Task: estimate the r2SCAN+rVV10 result for P63/mmc V2AlC(0001) on Pbca ZnAs(100).
Answer: shortest distance across 2.44 Å and interface dipole 0.258 eV

Task: estimate the r2SCAN+rVV10 result for single-layer MoSSe (S side down) in contact with RuO2(110).
Answer: unrelaxed work of separation 0.414 J/m², spacing 2.34 Å, work function of the contact 5.46 eV and change of vacuum level on adding the sheet -0.758 eV